{"compound": "reaction Ir(cod)(Cp)* + O* → Ir(cyclo[CCH2CH2CHCHCH2CH2CH])(Cp)* + OH* on Ir(111) precovered with 7.4 O per nm²", "system": "1.61 nm² cell, cod: 1,5-cyclooctadiene", "method": "harmonic transition-state theory on rev-vdW-DF2", "remark": "this method missed its lab check on clean surfaces' barriers; the barrier may be too high, as the path starts above the reactants' lowest state; may be too fast, as any rise to the separated fragments isn't counted", "log10 of the forward reaction rate per site in s⁻¹ at unit coverages and 200 °C": -0.7, "log10 of the forward reaction rate per site in s⁻¹ at unit coverages and 300 °C": 1.9, "log10 of the forward reaction rate per site in s⁻¹ at unit coverages and 400 °C": 3.8}
{"compound": "SiH3N(CH3)2* → SiH2N(CH3)2* + H* on Cl-precovered, Si-terminated CoSi2(111) (9.0 Cl/nm²)", "system": "1.12 nm² cell", "method": "harmonic transition-state theory on rev-vdW-DF2", "remark": "this method missed its lab check on clean surfaces' barriers; the surface itself rearranges; the layer rearranges into a higher form than its reference, and a lower one may exist; may include a further rebuilding of the surface; may be too fast, as any rise to the separated fragments isn't counted", "base-10 logarithm of the forward reaction rate constant in s⁻¹ at 200 °C": -1.1, "base-10 logarithm of the forward reaction rate constant in s⁻¹ at 300 °C": 1.1, "base-10 logarithm of the forward reaction rate constant in s⁻¹ at 400 °C": 2.6, "log10 of the unblocked reaction probability per gas-surface encounter at 300 °C (no blocking by the layer)": -11.7}